Computed values

| crystal | system | theory | remark | result |
|---|---|---|---|---|
| amorphous In-Ga-Zn oxide (In:Ga:Zn = 1:1:2) | O atom (bonded to 1 In, 1 Ga and 1 Zn; 3.87 Å from the defect) at an O vacancy (charge 0; the missing O was bonded to 2 Ga and 1 Zn; nearest metals Ga at 1.6 Å, Ga at 1.6 Å, Zn at 2.4 Å, Zn at 3.2 Å and Zn at 3.6 Å) | r²SCAN | not checked against measurements; a learned potential made the glass; with the core hole its sign may differ | initial-state O 1s core-level shift (CLS) from the mean O binding energy in the defect-free film -0.78 eV; change in the atom's initial-state O 1s binding energy on introducing the defect -0.02 eV |
| amorphous InGaZnO4 quenched at 270 K/ps | O atom (bonded to 2 In and 1 Ga; 2.98 Å from the defect) at interstitial H (charge -1; as H on metal; nearest metals Zn at 1.6 Å, In at 1.8 Å, Zn at 3.0 Å, Ga at 3.2 Å and In at 3.3 Å) | r²SCAN | not checked against measurements; a learned potential made the glass; usually not the lowest form at this charge; includes a lasting rearrangement of the glass; without the cell's charged background, about 0.2 eV higher per unit of positive charge; with the core hole its sign may differ | initial-state O 1s core-level shift (CLS) from the mean O binding energy in the defect-free film -0.14 eV; change in the atom's initial-state O 1s binding energy on introducing the defect 0.28 eV |
| amorphous In-Ga oxide (In:Ga = 1:1) | O atom (bonded to 3 Ga; 2.66 Å from the defect) at an O vacancy (charge +2; the missing O was bonded to 2 In and 1 Ga; nearest metals In at 2.2 Å, In at 2.4 Å, Ga at 2.8 Å, Ga at 3.1 Å and Ga at 3.4 Å) | r²SCAN | not checked against measurements; a learned potential made the glass; includes a lasting rearrangement of the glass; without the cell's charged background, about 0.2 eV higher per unit of positive charge; with the core hole its sign may differ | initial-state O 1s core-level shift (CLS) from the mean O binding energy in the defect-free film 0.78 eV; change in the atom's initial-state O 1s binding energy on introducing the defect -0.07 eV |
| amorphous In-Ga-Zn oxide (In:Ga:Zn = 10:1:1) | O atom (bonded to 4 In; 3.33 Å from the defect) at interstitial H (charge +1; as a hydroxyl; nearest metals In at 2.6 Å, In at 2.7 Å, In at 2.8 Å, Ga at 3.0 Å and In at 3.2 Å) | r²SCAN | not checked against measurements; a learned potential made the glass; without the cell's charged background, about 0.2 eV higher per unit of positive charge; with the core hole its sign may differ | initial-state O 1s core-level shift (CLS) from the mean O binding energy in the defect-free film 0.13 eV; change in the atom's initial-state O 1s binding energy on introducing the defect 0.21 eV |
| a-In–Ga–Zn–O with cation ratio In:Ga:Zn = 2:1:1 | O atom (bonded to 3 In; 3.00 Å from the defect) at an O vacancy holding one H (charge -1; as H on metal; the missing O was bonded to 4 In; nearest metals In at 1.9 Å, In at 2.4 Å, In at 2.7 Å, In at 2.9 Å and In at 3.5 Å) | r²SCAN | not checked against measurements; a learned potential made the glass; it may ionize in a larger cell; metals trap two of the electrons, and in HSE06 such forms are almost never as stable as charge +1; without the cell's charged background, about 0.2 eV higher per unit of positive charge; with the core hole its sign may differ | initial-state O 1s core-level shift (CLS) from the mean O binding energy in the defect-free film -0.30 eV; change in the atom's initial-state O 1s binding energy on introducing the defect 0.06 eV |
| amorphous oxide of Ga and Zn in the atomic ratio 1:5 | O atom (neighbours Ga at 1.87 Å (which has 4 O), Zn at 1.91 Å (3 O), Zn at 2.07 Å (4 O), Zn at 2.10 Å (4 O); 2.84 Å from the defect) at an O vacancy (charge +2; the missing O was bonded to 4 Zn; nearest metals Zn at 1.9 Å, Zn at 2.4 Å, Zn at 2.7 Å, Zn at 2.8 Å and Ga at 3.1 Å) | r²SCAN | not checked against measurements; a learned potential made the glass; includes a lasting rearrangement of the glass; without the cell's charged background, about 0.2 eV higher per unit of positive charge; with the core hole its sign may differ | initial-state O 1s core-level shift (CLS) from the mean O binding energy in the defect-free film 0.63 eV; change in the atom's initial-state O 1s binding energy on introducing the defect 0.87 eV |
| amorphous In-Ga-Zn oxide (In:Ga:Zn = 1:1:4) | O atom (bonded to 1 In and 2 Ga; 2.36 Å from the defect) at interstitial H (charge -1; as a hydroxyl; nearest metals Zn at 2.4 Å, Zn at 2.4 Å, Ga at 3.1 Å, In at 3.4 Å and Ga at 3.4 Å) | r²SCAN | not checked against measurements; a learned potential made the glass; metals trap two of the electrons, and in HSE06 such forms are almost never as stable as charge +1; without the cell's charged background, about 0.2 eV higher per unit of positive charge; with the core hole its sign may differ | initial-state O 1s core-level shift (CLS) from the mean O binding energy in the defect-free film 0.09 eV; change in the atom's initial-state O 1s binding energy on introducing the defect 0.20 eV |
| amorphous Ga-Zn oxide (Ga:Zn = 1:1) | O atom (bonded to 4 Zn; 3.89 Å from the defect) at interstitial H (charge -1; as a hydroxyl; nearest metals Ga at 2.4 Å, Ga at 2.5 Å, Zn at 2.5 Å, Ga at 2.7 Å and Ga at 2.9 Å) | r²SCAN | not checked against measurements; a learned potential made the glass; metals trap two of the electrons, and in HSE06 such forms are almost never as stable as charge +1; includes a lasting rearrangement of the glass; without the cell's charged background, about 0.2 eV higher per unit of positive charge; with the core hole its sign may differ | initial-state O 1s core-level shift (CLS) from the mean O binding energy in the defect-free film -0.08 eV; change in the atom's initial-state O 1s binding energy on introducing the defect -0.19 eV |
| amorphous In-Zn oxide (In:Zn = 1:5) | O atom (bonded to 4 Zn; 2.96 Å from the defect) at an O vacancy holding one H (charge +1; as H on metal; the missing O was bonded to 4 Zn; nearest metals Zn at 2.0 Å, Zn at 2.1 Å, Zn at 2.2 Å, Zn at 2.6 Å and Zn at 3.6 Å) | r²SCAN | not checked against measurements; a learned potential made the glass; includes a lasting rearrangement of the glass; without the cell's charged background, about 0.2 eV higher per unit of positive charge; with the core hole its sign may differ | initial-state O 1s core-level shift (CLS) from the mean O binding energy in the defect-free film 0.15 eV; change in the atom's initial-state O 1s binding energy on introducing the defect 0.03 eV |
| a-In–Ga–Zn–O with cation ratio In:Ga:Zn = 2:2:1 | O atom (bonded to 1 In, 1 Ga and 1 Zn; 2.69 Å from the defect) at interstitial H (charge -1; as H on metal; nearest metals Ga at 1.8 Å, In at 1.9 Å, Ga at 2.8 Å, In at 3.1 Å and In at 3.3 Å) | r²SCAN | not checked against measurements; a learned potential made the glass; usually not the lowest form at this charge; without the cell's charged background, about 0.2 eV higher per unit of positive charge; with the core hole its sign may differ | initial-state O 1s core-level shift (CLS) from the mean O binding energy in the defect-free film -0.38 eV; change in the atom's initial-state O 1s binding energy on introducing the defect -0.35 eV |
| amorphous In-Ga-Zn oxide (In:Ga:Zn = 3:1:1) | O atom (bonded to 3 In and 1 Zn; 2.81 Å from the defect) at an O vacancy (charge +2; the missing O was bonded to 4 In; nearest metals In at 2.3 Å, In at 2.4 Å, In at 2.5 Å, In at 2.6 Å and In at 3.6 Å) | r²SCAN | not checked against measurements; a learned potential made the glass; without the cell's charged background, about 0.2 eV higher per unit of positive charge; with the core hole its sign may differ | initial-state O 1s core-level shift (CLS) from the mean O binding energy in the defect-free film 1.04 eV; change in the atom's initial-state O 1s binding energy on introducing the defect 0.67 eV |
| a-In–Ga–Zn–O with cation ratio In:Ga:Zn = 1:2:1 | O atom (bonded to 1 In, 1 Ga and 1 Zn; 3.64 Å from the defect) at interstitial H (charge -1; as a hydroxyl; nearest metals Ga at 2.4 Å, In at 2.5 Å, Ga at 2.8 Å, Ga at 2.9 Å and In at 3.0 Å) | r²SCAN | not checked against measurements; a learned potential made the glass; it may ionize in a larger cell; metals trap two of the electrons, and in HSE06 such forms are almost never as stable as charge +1; includes a lasting rearrangement of the glass; without the cell's charged background, about 0.2 eV higher per unit of positive charge; with the core hole its sign may differ | initial-state O 1s core-level shift (CLS) from the mean O binding energy in the defect-free film -0.35 eV; change in the atom's initial-state O 1s binding energy on introducing the defect 0.17 eV |
| a-In–Ga–Zn–O with cation ratio In:Ga:Zn = 3:2:1 | O atom (bonded to 3 In and 1 Ga; 3.84 Å from the defect) at interstitial H (charge -1; as H on metal; nearest metals Ga at 1.6 Å, In at 2.5 Å, In at 2.7 Å, Ga at 3.2 Å and Ga at 3.3 Å) | r²SCAN | not checked against measurements; a learned potential made the glass; usually not the lowest form at this charge; includes a lasting rearrangement of the glass; without the cell's charged background, about 0.2 eV higher per unit of positive charge; with the core hole its sign may differ | initial-state O 1s core-level shift (CLS) from the mean O binding energy in the defect-free film 0.61 eV; change in the atom's initial-state O 1s binding energy on introducing the defect -0.06 eV |
| amorphous form of In2O3 | O atom (bonded to 3 In; 3.86 Å from the defect) at an O vacancy holding one H (charge +1; as H on metal; the missing O was bonded to 3 In; nearest metals In at 2.1 Å, In at 2.3 Å, In at 3.1 Å, In at 3.7 Å and In at 3.9 Å) | r²SCAN | not checked against measurements; a learned potential made the glass; includes a lasting rearrangement of the glass; without the cell's charged background, about 0.2 eV higher per unit of positive charge; with the core hole its sign may differ | initial-state O 1s core-level shift (CLS) from the mean O binding energy in the defect-free film -0.32 eV; change in the atom's initial-state O 1s binding energy on introducing the defect -0.31 eV |
| amorphous oxide of Ga and Zn in the atomic ratio 1:2 | O vacancy holding one H (charge -1; with two electrons trapped on metals) | r²SCAN | not checked against measurements; a learned potential made the glass; without the cell's charged background, about 0.2 eV higher per unit of positive charge; with the core hole its sign may differ; some sites may ionize in a larger cell; some sites include a lasting rearrangement of the glass; most sites are probably less stable than at charge +1 | initial-state O 1s core-electron binding energy shift (ΔCEBE) from the same atoms in the defect-free host, averaged over O within 4 Å of the defect, mean of 5 sites sampled -0.10 eV; initial-state chemical shift of the O 1s binding energy (average for neighbouring O atoms up to 4 Å from the defect, relative to their own defect-free values, lower end of the range over 5 sites) -0.17 eV; initial-state O 1s binding energy shift (averaged over O atoms within 4 Å of the defect, relative to the same atoms in the defect-free structure, maximum of 5 sites) 0.05 eV |
| amorphous In-Zn oxide (In:Zn = 1:2) | O atom (bonded to 1 In and 2 Zn; to 2 In and 2 Zn without the defect; 3.82 Å from the defect) at an O vacancy holding two H (charge +2; as one H on metal and a hydroxyl; the missing O was bonded to 2 In and 2 Zn; nearest metals Zn at 2.0 Å, In at 2.1 Å, In at 2.6 Å, Zn at 3.0 Å and Zn at 3.0 Å) | r²SCAN | not checked against measurements; a learned potential made the glass; without the cell's charged background, about 0.2 eV higher per unit of positive charge; with the core hole its sign may differ | initial-state O 1s core-level shift (CLS) from the mean O binding energy in the defect-free film 0.23 eV; change in the atom's initial-state O 1s binding energy on introducing the defect -0.13 eV |
| a-In–Ga–Zn–O with cation ratio In:Ga:Zn = 1:3:2 | O atom (of a hydroxyl; neighbours Zn at 2.07 Å (which has 4 O), In at 2.12 Å (5 O); H at 0.974 Å; 0.97 Å from the defect) at interstitial H (charge +1; as a hydroxyl; nearest metals Zn at 2.4 Å, Zn at 2.5 Å, In at 2.6 Å, Ga at 2.6 Å and In at 2.7 Å) | r²SCAN | not checked against measurements; a learned potential made the glass; without the cell's charged background, about 0.2 eV higher per unit of positive charge; with the core hole its sign may differ | initial-state O 1s core-level shift (CLS) from the mean O binding energy in the defect-free film 0.34 eV; change in the atom's initial-state O 1s binding energy on introducing the defect 1.04 eV |
| amorphous Ga2O3 | O atom (bonded to 3 Ga; 3.20 Å from the defect) at interstitial H (charge -1; as a hydroxyl; nearest metals Ga at 2.4 Å, Ga at 2.4 Å, Ga at 2.8 Å, Ga at 3.0 Å and Ga at 3.3 Å) | r²SCAN | not checked against measurements; a learned potential made the glass; metals trap two of the electrons, and in HSE06 such forms are almost never as stable as charge +1; includes a lasting rearrangement of the glass; without the cell's charged background, about 0.2 eV higher per unit of positive charge; with the core hole its sign may differ | initial-state O 1s core-level shift (CLS) from the mean O binding energy in the defect-free film -0.28 eV; change in the atom's initial-state O 1s binding energy on introducing the defect -0.21 eV |
| a-In–Ga–Zn–O with cation ratio In:Ga:Zn = 5:1:6 | O atom (bonded to 3 In; to 2 In and 1 Zn without the defect; 1.52 Å from the defect) at interstitial H (charge -1; as a hydroxyl; nearest metals Zn at 2.3 Å, In at 2.6 Å, In at 2.8 Å, Zn at 2.9 Å and In at 2.9 Å) | r²SCAN | not checked against measurements; a learned potential made the glass; it may ionize in a larger cell; metals trap two of the electrons, and in HSE06 such forms are almost never as stable as charge +1; without the cell's charged background, about 0.2 eV higher per unit of positive charge; with the core hole its sign may differ | initial-state O 1s core-level shift (CLS) from the mean O binding energy in the defect-free film -0.39 eV; change in the atom's initial-state O 1s binding energy on introducing the defect -0.34 eV |
| amorphous In-Ga-Zn oxide (In:Ga:Zn = 3:1:2) | O atom (bonded to 1 In, 1 Ga and 2 Zn; 2.62 Å from the defect) at interstitial H (charge -1; as H on metal; nearest metals Zn at 1.7 Å, Ga at 1.8 Å, In at 2.6 Å, Ga at 3.2 Å and Zn at 3.2 Å) | r²SCAN | not checked against measurements; a learned potential made the glass; usually not the lowest form at this charge; without the cell's charged background, about 0.2 eV higher per unit of positive charge; with the core hole its sign may differ | initial-state O 1s core-level shift (CLS) from the mean O binding energy in the defect-free film 0.24 eV; change in the atom's initial-state O 1s binding energy on introducing the defect -0.25 eV |
| amorphous oxide of In and Ga in the atomic ratio 3:1 | O atom (bonded to 3 In and 1 Ga; 3.35 Å from the defect) at an O vacancy holding one H (charge -1; as H on metal; the missing O was bonded to 2 In and 1 Ga; nearest metals In at 2.0 Å, In at 2.0 Å, In at 3.4 Å, In at 3.4 Å and In at 3.5 Å) | r²SCAN | not checked against measurements; a learned potential made the glass; metals trap two of the electrons, and in HSE06 such forms are almost never as stable as charge +1; without the cell's charged background, about 0.2 eV higher per unit of positive charge; with the core hole its sign may differ | initial-state O 1s core-level shift (CLS) from the mean O binding energy in the defect-free film -0.29 eV; change in the atom's initial-state O 1s binding energy on introducing the defect -0.01 eV |
| amorphous oxide of Ga and Zn in the atomic ratio 5:1 | O atom (bonded to 2 Ga and 1 Zn; to 2 Ga and 2 Zn without the defect; 3.34 Å from the defect) at interstitial H (charge -1; as a hydroxyl; nearest metals Ga at 2.3 Å, Ga at 2.4 Å, Ga at 2.4 Å, Ga at 2.9 Å and Ga at 3.0 Å) | r²SCAN | not checked against measurements; a learned potential made the glass; metals trap two of the electrons, and in HSE06 such forms are almost never as stable as charge +1; without the cell's charged background, about 0.2 eV higher per unit of positive charge; with the core hole its sign may differ | initial-state O 1s core-level shift (CLS) from the mean O binding energy in the defect-free film -0.81 eV; change in the atom's initial-state O 1s binding energy on introducing the defect -1.28 eV |
| a-In–Ga–Zn–O with cation ratio In:Ga:Zn = 5:1:3 | O atom (bonded to 3 In and 1 Zn; 3.80 Å from the defect) at an O vacancy holding one H (charge +1; as H on metal; the missing O was bonded to 3 In and 1 Zn; nearest metals Zn at 1.6 Å, In at 2.1 Å, In at 2.6 Å, Zn at 3.0 Å and In at 3.0 Å) | r²SCAN | not checked against measurements; a learned potential made the glass; without the cell's charged background, about 0.2 eV higher per unit of positive charge; with the core hole its sign may differ | initial-state O 1s core-level shift (CLS) from the mean O binding energy in the defect-free film -0.32 eV; change in the atom's initial-state O 1s binding energy on introducing the defect -0.17 eV |
| amorphous In-Ga-Zn oxide (In:Ga:Zn = 4:1:1) | O atom (bonded to 3 In and 1 Zn; 2.56 Å from the defect) at interstitial H (charge -1; as a hydroxyl; nearest metals Ga at 2.3 Å, In at 2.4 Å, In at 2.6 Å, Zn at 2.7 Å and In at 2.7 Å) | r²SCAN | not checked against measurements; a learned potential made the glass; metals trap two of the electrons, and in HSE06 such forms are almost never as stable as charge +1; without the cell's charged background, about 0.2 eV higher per unit of positive charge; with the core hole its sign may differ | initial-state O 1s core-level shift (CLS) from the mean O binding energy in the defect-free film -0.36 eV; change in the atom's initial-state O 1s binding energy on introducing the defect -0.26 eV |
| amorphous oxide of In and Zn in the atomic ratio 5:1 | O atom (bonded to 5 In; 3.96 Å from the defect) at interstitial H (charge +1; as a hydroxyl; nearest metals In at 2.6 Å, In at 2.7 Å, In at 2.7 Å, In at 2.8 Å and In at 3.0 Å) | r²SCAN | not checked against measurements; a learned potential made the glass; without the cell's charged background, about 0.2 eV higher per unit of positive charge; with the core hole its sign may differ | initial-state O 1s core-level shift (CLS) from the mean O binding energy in the defect-free film 0.05 eV; change in the atom's initial-state O 1s binding energy on introducing the defect 0.04 eV |
| amorphous oxide of In and Zn in the atomic ratio 1:1 | O atom (bonded to 3 In and 1 Zn; to 2 In and 2 Zn without the defect; 2.70 Å from the defect) at interstitial H (charge -1; as H on metal; nearest metals Zn at 1.6 Å, Zn at 1.8 Å, In at 2.6 Å, In at 2.8 Å and Zn at 3.2 Å) | r²SCAN | not checked against measurements; a learned potential made the glass; usually not the lowest form at this charge; includes a lasting rearrangement of the glass; without the cell's charged background, about 0.2 eV higher per unit of positive charge; with the core hole its sign may differ | initial-state O 1s core-level shift (CLS) from the mean O binding energy in the defect-free film 0.11 eV; change in the atom's initial-state O 1s binding energy on introducing the defect -0.03 eV |
| amorphous In-Ga-Zn oxide (In:Ga:Zn = 2:1:3) | O atom (bonded to 1 In, 1 Ga and 2 Zn; 3.76 Å from the defect) at an O vacancy holding two H (charge +2; as one H on metal and a hydroxyl; the missing O was bonded to 1 In and 3 Zn; nearest metals Zn at 1.7 Å, Zn at 2.2 Å, Zn at 2.2 Å, In at 2.5 Å and Zn at 3.0 Å) | r²SCAN | not checked against measurements; a learned potential made the glass; without the cell's charged background, about 0.2 eV higher per unit of positive charge; with the core hole its sign may differ | initial-state O 1s core-level shift (CLS) from the mean O binding energy in the defect-free film 0.77 eV; change in the atom's initial-state O 1s binding energy on introducing the defect 0.45 eV |